Relaxed structures from a DFT study of the gas-phase oxidative addition Rh(acac) + H2S → RhH(acac)(SH); acac: acetylacetonate

They can include metastable forms and fragments. Learned potentials proposed many of the starting structures.

A free molecule (5 C, 9 H, 2 O, 1 Rh and 1 S atoms, singlet), relaxed in ωB97X-D3(BJ):
18
pbc="F F F"
Rh 1.162 -1.577 1.071
C -2.353 -0.66 -1.107
H -2.737 0.231 -1.62
H -2.292 -1.497 -1.819
H -3.052 -0.958 -0.311
C -0.991 -0.425 -0.504
O -0.518 -1.46 0.091
C -0.371 0.819 -0.634
H -0.912 1.599 -1.168
C 0.924 1.116 -0.161
C 1.523 2.477 -0.412
H 1.741 2.954 0.556
H 0.859 3.126 -0.998
H 2.481 2.356 -0.94
O 1.662 0.307 0.478
H 0.545 -1.263 2.397
S 1.478 -3.586 1.947
H 0.851 -3.559 3.135

A free molecule (5 C, 9 H, 2 O, 1 Rh and 1 S atoms, triplet), relaxed in ωB97X-D3(BJ):
18
pbc="F F F"
Rh -2.051 1.159 -0.11
C 1.015 -1.293 -2.065
H 1.209 -0.623 -2.917
H 1.96 -1.727 -1.715
H 0.353 -2.095 -2.426
C 0.295 -0.514 -0.989
O -0.807 0.006 -1.354
C 0.871 -0.43 0.295
H 1.831 -0.927 0.438
C 0.31 0.198 1.419
C 1.045 0.151 2.736
H 1.242 1.181 3.07
H 1.991 -0.402 2.673
H 0.395 -0.316 3.491
O -0.803 0.825 1.459
H -2.357 2.616 0.298
S -3.515 1.51 -1.69
H -2.985 0.681 -2.613

The reactants' complex (5 C, 9 H, 2 O, 1 Rh and 1 S atoms, triplet), relaxed in ωB97X-D3(BJ):
18
pbc="F F F"
Rh 0.022 0.317 2.298
C 1.514 2.411 -1.216
H 2.574 2.445 -0.921
H 1.442 2.222 -2.296
H 1.081 3.397 -0.988
C 0.806 1.359 -0.387
O 0.875 1.55 0.869
C 0.159 0.302 -1.057
H 0.22 0.322 -2.146
C -0.56 -0.781 -0.497
C -1.168 -1.797 -1.445
H -2.257 -1.825 -1.286
H -0.962 -1.576 -2.501
H -0.776 -2.795 -1.198
O -0.762 -1.006 0.731
S -0.977 -0.949 3.967
H -0.039 -1.492 4.766
H -1.195 -2.104 3.309
